Calculated properties

| crystal | symmetry | experimental value | method | remark | E_f [eV atom⁻¹] |
|---|---|---|---|---|---|
| monoclinic indium aluminum telluride (InAlTe3) | P2_1/m | - | PET-OMAD-S+D3(BJ) (machine-learned potential) | doubtful: it relaxed to a cell whose proportions differ from the given one's by over 8% | -0.22 |
| tetragonal hafnium thorium fluoride (HfThF8) | I-4m2 | - | DFT-r2SCAN | - | -4.19 |
| orthorhombic titanium molybdenum nitride (TiMoN2) | Amm2 | - | DFT-PBEsol | - | -1.25 |
| monoclinic Sc3Te2S2 | C2/m | - | DFT-PBEsol | - | -1.64 |
| KTlGeCl6 | F-43m | - | DFT-PBEsol | - | -1.21 |
| monoclinic Ac4N2O3 | C2/m | - | TM | - | -2.32 |
| tetragonal intermetallic MgIr2Ga | P4/mmm | - | DFT-PBEsol | - | -0.42 |
| Nb2TaMo | Pmmm | - | DFT-HSE06 | doubtful: it includes the strain energy of another functional's geometry | -0.07 |
| D022 Al3Nb | I4/mmm | - | PET-OMat-S (machine-learned potential) | - | -0.42 |
| Mn2AuGe | P4/mmm | - | DFT-HSE06 | - | -0.20 |
| Sr2SeTe | P4/mmm | - | DFT (LDA) | - | -2.02 |
| In2Al5Sb4As3 | R3m | - | AM05 | doubtful: it includes the strain energy of another functional's geometry | -0.16 |
| rhombohedral magnesium iodide (MgI2) | R-3m | MgI2 (P-3m1): formation enthalpy -86 kcal/mol (298 K) | rVV10 | - | -1.39 |
| orthorhombic ordered Mg0.75Cd0.25F2 | Immm | - | optB86b-vdW | doubtful: it includes the strain energy of another functional's geometry | -3.33 |
| hexagonal intermetallic Zr5Zn | P-62m | - | PET-MAD-S 1.6 (machine-learned potential) | - | -0.01 |
| tetragonal hafnium antimonide (Hf2Sb) | I4/mmm | - | rMS-RPBEl | - | -0.45 |
| chalcopyrite MgSiAs2 | - | - | AM05 | - | -0.28 |
| tetragonal ordered Cd0.2Hg0.8Se | I-4m2 | - | PBEsol+D3(BJ) | doubtful: it includes the strain energy of another functional's geometry | -0.22 |
| tetragonal intermetallic V3Re5 | P4/mmm | - | OFR2 | - | -0.26 |
| cubic intermetallic ScNi4Cu | F-43m | - | r2SCAN+rVV10 | - | -0.27 |
| BaLaCu2Sb2 | P-3m1 | - | WC | - | -0.73 |
| orthorhombic titanium molybdenum nitride (TiMoN) | Imma | - | WC | - | -1.10 |
| orthorhombic ordered Zr0.5Ti1.5N | Amm2 | - | DFT-HSE06 | - | -1.36 |
| Ti3MoRu4 | P4/mmm | - | DFT-r2SCAN | - | -0.57 |
| rhombohedral intermetallic Pd4Ag3Au | R-3m | - | SevenNet-l3i5 (machine-learned potential) | - | -0.07 |
| trigonal ordered BeCd0.5Zn1.5Se3 | P3m1 | - | DFT-PBEsol | - | -0.63 |
| monoclinic La6Te4SO | C2/m | - | BEEF-vdW | - | -1.81 |
| rhombohedral copper platinum oxide (CuPtO3) | R-3 | - | DFT-HSE06 | doubtful: it includes the strain energy of another functional's geometry | -0.30 |
| tetragonal ordered MgPbSe0.5Te1.5 | P-4m2 | - | DFT-HSE06 | - | -0.66 |
| tetragonal intermetallic MgCd2Sn | P4/mmm | - | DFT-HSE06 | - | -0.04 |
| tetragonal intermetallic Zr6IrPd | I4/mmm | - | PET-OMat-S (machine-learned potential) | - | -0.42 |
| tetragonal intermetallic HfZr4Ag | P4/mmm | - | optB88-vdW | doubtful: it includes the strain energy of another functional's geometry | -0.04 |